With PBEsol, we obtain for P42/nmc tetragonal Hf0.5Zr0.5O2, Sc on 12.5% of cation sites, compensating O vacancies on 3.12% of O sites (on a (111) polar-phase template at +2% epitaxial strain, in its own energetically favored orientation, one Hf14Zr14Sc4O62 quasirandom configuration) (remark: not checked against measurements; the tetragonal cell is distorted, and is tetragonal only on average) an average ion-clamped dielectric constant ε_∞ of 5.21.